Task: estimate the DFT (r2SCAN) result for Cd5Hg2STe6 (space group Cm) (+2.4% biaxial strain in the (001) plane, other dimensions held).
Answer: computed minimum direct energy gap 0.477 eV

Q: What does PET-OMat-S (machine-learned potential) give for tetragonal ScPt5In2 (space group I4/mmm, no. 139)?
A: The elastic constant C44 is 73.73 GPa, the VRH Poisson's ratio is 0.334, the polycrystalline longitudinal sound velocity is 4.072 km/s, the polycrystalline shear wave velocity is 2.035 km/s and the Debye temperature ΘD from the average sound velocity is 264.0 K.

Q: What does PET-OMAD-S+D3(BJ) (machine-learned potential) give for CBr4N2S3 (space group Pna21) (at 1 GPa) (remark: without LO-TO splitting)?
A: The ω_max(Γ) is 1334 cm⁻¹.

Task: estimate the AM05 result for Ta3Y2S6 (space group R32).
Answer: electronic DOS in a window of about ±0.4 eV centered on the Fermi energy 0.583 states/eV per atom

Task: estimate the DFT-PBEsol result for monoclinic Fe3CoNi4 (space group C2/m, no. 12).
Answer: density 8.967 g/cc, mean nearest-neighbour distance 2.447 Å, a 7.889 Å, length of lattice vector b 3.471 Å, unit-cell edge length c 6.950 Å and β (conventional cell) 116.2 deg

Q: What does SCAN give for orthorhombic Cr6FeCoB4 (space group Amm2, no. 38)?
A: The electronic DOS in a window of about ±0.4 eV centered on the Fermi energy is 0.693 states/eV per atom.

Q: What does r2SCAN+rVV10 give for rhombohedral Sc2NiAlO6 (space group R3, no. 146)?
A: The electronic DOS in a window of about ±0.2 eV centered on the Fermi energy is 0.406 states/eV per atom, the spin polarization around the Fermi energy is 100 % and the largest single-site spin moment (m_max) is 0.979 μB.

Q: What does DFT (r2SCAN) give for tetragonal GdAgOS (space group P4/nmm, no. 129) (on the lattice of GdAgOSe)?
A: The net spin moment is 1.75 μ_B/atom.